First-principles data

## amorphous InGaZnO4 of low density (5.24 g/cm³), Ga atom (neighbours O at 1.87, 1.90, 1.90, 1.94 and 1.98 Å; nearest metal Ga at 2.69 Å; 4.98 Å from the defect) at an O vacancy holding one H (charge 0; as H on metal; the missing O was bonded to 1 In, 1 Ga and 1 Zn; nearest metals Ga at 1.9 Å, Zn at 2.3 Å, In at 2.3 Å, Zn at 2.7 Å and In at 3.2 Å)
HSE06 on r2SCAN geometries results
remark: a learned potential made the glass; it may ionize in a larger cell; this form is never the stable one in HSE06
integrated s spin density within the atom's PAW sphere: 0.004 electrons
on-site p spin magnetisation within the PAW radius: 0.004 electrons
d spin density integrated over the atom's PAW sphere: 0.001 electrons